DFT results

Crystal; Case; Method; Remark; Result
reaction AlH3(N(CH3)3)* → AlH3* + N(CH3)3* on Al-terminated Al3Ti(110) precovered with 17.9 Ti per nm²; supercell area of 1.4 nm²; harmonic transition-state theory on r²SCAN+rVV10//rev-vdW-DF2; "the same calculation in rev-vdW-DF2 missed its lab check on clean surfaces' barriers; the surface itself rearranges; the program warned about an electronic state; may be too fast, as any rise to the separated fragments isn't counted; further bonds break past the saddle"; log10 of the reactive uptake coefficient per gas-surface collision at T = 300 °C 0.0
the reaction Ir(C2H4)2(Cp)* → Ir(C2H4)(Cp)* + C2H4* on Ir(211) precovered with 7.7 NH per nm²; 1.82 nm² cell; harmonic transition-state theory on RPBE//rev-vdW-DF2; "the barrier may be too high, as the path starts above the reactants' lowest state; DFT didn't follow the whole path; may be too fast, as any rise to the separated fragments isn't counted"; decadic logarithm of the reactive sticking coefficient at 300 °C in the absence of blocking by the layer -31.2
reaction Ru(cymene)(chd)* → Ru(cymene)* + chd* on Ru(0001) precovered with 5.0 O per nm²; 1.59 nm² cell, chd: 1,3-cyclohexadiene, cymene: p-cymene; harmonic transition-state theory on RPBE//rev-vdW-DF2; "the barrier may be too high, as the path starts above the reactants' lowest state; the path may rise further; any barrier to entering the layer is left out; only an estimate, as no saddle converged; may be too fast, as any rise to the separated fragments isn't counted"; decadic logarithm of the reactive sticking coefficient at 300 °C in the absence of blocking by the layer -28.8
dissociation of adsorbed MoO2I2 into adsorbed MoOI2 and O on CO-precovered Mo(110) (10.7 CO per nm²); supercell area of 1.12 nm²; harmonic transition-state theory on optB88-vdW//rev-vdW-DF2; "the same calculation in rev-vdW-DF2 missed its lab check on clean surfaces' barriers; the saddle has no imaginary mode on a rigid slab; may be too fast, as any rise to the separated fragments isn't counted"; decadic logarithm of the reactive sticking coefficient at 300 °C in the absence of blocking by the layer -1.8
the reaction Al(CH3CH(CH2)CH3)3* → Al(CH3CH(CH2)CH3)2* + CH3CH(CH2)CH3* on Al-terminated θ-CuAl2(001) precovered with 5.5 I per nm²; 1.83 nm² cell; harmonic transition-state theory on rev-vdW-DF2; "this method missed its lab check on clean surfaces' barriers; the surface itself rearranges; the layer rearranges into a higher form than its reference, and a lower one may exist; the search may have missed a lower arrangement of the layer; only an estimate, as no saddle converged; may be too fast, as any rise to the separated fragments isn't counted"; decadic logarithm of the reactive sticking coefficient at 300 °C in the absence of blocking by the layer -8.1
the reaction Si2Cl6* → SiCl2SiCl3* + Cl* on Si-terminated Mo3Si(110) precovered with 3.0 PF3 per nm²; 1.35 nm² cell; harmonic transition-state theory on rev-vdW-DF2; "this method missed its lab check on clean surfaces' barriers; the layer rearranges into a higher form than its reference, and a lower one may exist; any barrier to entering the layer is left out; may be too fast, as any rise to the separated fragments isn't counted"; decadic logarithm of the reactive sticking coefficient at 300 °C in the absence of blocking by the layer -4.0
reaction Ni(tmeda)Cl2* → Ni(CH3N(CH2)CH2CH2N(CH3)CH3)Cl2* + H* on Al/Ni-terminated NiAl(110) precovered with 5.5 C2H5 per nm²; 1.64 nm² cell, tmeda: tetramethylethylenediamine; harmonic transition-state theory on RPBE//rev-vdW-DF2; "the layer has a lower arrangement that the search missed; the search may have missed a lower arrangement of the layer; the barrier may be too low, as DFT didn't follow the whole path; may be too fast, as any rise to the separated fragments isn't counted; may be bound too weakly, as this method favours another spin"; decadic logarithm of the reactive sticking coefficient at 300 °C in the absence of blocking by the layer -32.6
reaction Ni(CH2CHCH2)(Cp)* → Ni(CH2CCH2)(Cp)* + H* on Ni-terminated δ-Ni2Si(100) (axes b < a < c) precovered with 1.9 CH2CHCH2 per nm²; supercell area of 1.05 nm²; harmonic transition-state theory on RPBE//rev-vdW-DF2; "the layer rearranges into a higher form than its reference, and a lower one may exist; close to its periodic image, so may depend on the cell's size; DFT didn't follow the whole path; may be too fast, as any rise to the separated fragments isn't counted"; decadic logarithm of the reactive sticking coefficient at 300 °C in the absence of blocking by the layer -21.8
SiH3CH3* → SiH2CH3* + H* on the Si-terminated NiSi2(111) surface with 7.8 CO/nm² preadsorbed; supercell area of 1.15 nm²; harmonic transition-state theory on rev-vdW-DF2; "this method missed its lab check on clean surfaces' barriers; the layer has a lower arrangement that the search missed; the surface itself rearranges; the layer is metastable"; decadic logarithm of the reactive sticking coefficient at 300 °C in the absence of blocking by the layer -4.8
loss of one H atom from adsorbed BH3 to the Rh(111) surface, leaving BH2* and H*, at a fluorine precoverage of 11.9 atoms per nm²; supercell area of 1.01 nm²; harmonic transition-state theory on RPBE//rev-vdW-DF2; any barrier to entering the layer is left out; decadic logarithm of the reactive sticking coefficient at 300 °C in the absence of blocking by the layer -5.3
the reaction Rh(CH2CHCH2)(CO)2* → Rh(CO)2* + CH2CHCH2* on Si-terminated MnP-type RhSi(011) (axes b < a < c) precovered with 12.6 Si per nm²; 1.58 nm² cell; harmonic transition-state theory on optB88-vdW//rev-vdW-DF2; "the same calculation in rev-vdW-DF2 missed its lab check on clean surfaces' barriers; the search may have missed a lower arrangement of the layer; may be too fast, as any rise to the separated fragments isn't counted"; log10 of the reactive uptake coefficient per gas-surface collision at T = 300 °C 0.0
dissociation SiHCl3* → SiHCl2* + Cl* on the mixed Ni/Si-terminated NiSi(111) surface precovered with 1.9 dmap per nm²; 1.54 nm² cell, dmap: 1-dimethylamino-2-propoxide; harmonic transition-state theory on RPBE//rev-vdW-DF2; "the layer has a lower arrangement that the search missed; any barrier to entering the layer is left out; the saddle is mainly another motion than the bond's breaking"; decadic logarithm of the reactive sticking coefficient at 300 °C in the absence of blocking by the layer -16.6